Calculated properties

With HSE06-D3//r2SCAN+rVV10, we obtain for Si2Cl6 adsorbate on a fluorinated m-HfO2(-111) slab, 18.3 F atoms/nm² (undissociated, 0.76 molecules/nm²) (remark: not checked against measurements; the surface is metastable, as it has a lower form) an adsorption energy (negative if bound) of -0.73 eV.
With HSE06-D3//r2SCAN+rVV10, we obtain for MgCp2 adsorbed on amorphous InGaZnO4 with 6.9 OH per nm² (coverage 0.86 per nm², intact) (remark: not checked against measurements; partly dissociated, with a bond stretched by over 18%; one small patch, and a learned potential made the glass; the surface is metastable, as it has a lower form; a bond of the surface opens) an adsorption energy (negative if bound) of -2.21 eV.
Calculations on HCN* on N-precovered Ru(0001), 5.9 N nm⁻² (in-plane cell area 1.02 nm²) with rev-vdW-DF2 (remark: this method missed its lab check on clean surfaces) yield an adsorption energy (negative if bound) of -1.21 eV and a change in adsorption energy from the clean surface (positive if weaker) of 0.84 eV.
With r2SCAN+rVV10, we obtain for EtI adsorbed on bare TiN(100) (coverage 0.86 per nm², intact) (remark: this method missed its lab check) an adsorption energy (negative if bound) of -0.71 eV.
With r2SCAN+rVV10, we obtain for COS adsorbed on bare RuAl(110) (coverage 1.00 per nm², intact) (remark: this method missed its lab check; at best metastable, as a reacted form is lower in r2SCAN+rVV10) an adsorption energy (negative if bound) of -1.94 eV.
Calculations on SiH2I2 adsorbed on Si-terminated PtSi(011) (axes b < a < c) precovered with 6.3 Cl per nm² (in-plane cell area 1.58 nm²) with r2SCAN+rVV10//rev-vdW-DF2 (remark: the same calculation in rev-vdW-DF2 missed its lab check on clean surfaces; the surface itself rearranges) yield an adsorption energy (negative if bound) of -0.34 eV.
With rev-vdW-DF2//r2SCAN+rVV10, we obtain for BuNH2 adsorbed on bare monoclinic WO3(001) (undissociated, 0.92 molecules/nm²) an adsorption energy (negative if bound) of -1.64 eV.
With rev-vdW-DF2, we obtain for Al(OMe)3 adsorbed on bare Cu(111) (undissociated, 1.14 molecules/nm²) (remark: the same calculation in r2SCAN+rVV10 missed its lab check; counts from the monomer, though the vapour can be largely dimers) an adsorption energy (negative if bound) of -1.40 eV.